Simulation summary

monoclinic Sr3Ca3HfSn5O18 (P21/m, no. 11) / MPB, on r²SCAN with the gap of HSE06 / short-wavelength limit of anomalous group-velocity dispersion in a waveguide 599 nm
orthorhombic Al2TeO6 (Pbcn, no. 60) / MPB, on r²SCAN with the gap of HSE06 / short-wavelength limit of anomalous group-velocity dispersion in a waveguide 564 nm
orthorhombic Zr3O3N2 (Cmcm, no. 63) / MPB, on r²SCAN with the gap of HSE06 / short-wavelength limit of anomalous group-velocity dispersion in a waveguide 652 nm
tetragonal LiBePS4 (I-4, no. 82) / MPB, on r²SCAN with the gap of HSE06 / short-wavelength limit of anomalous group-velocity dispersion in a waveguide 645 nm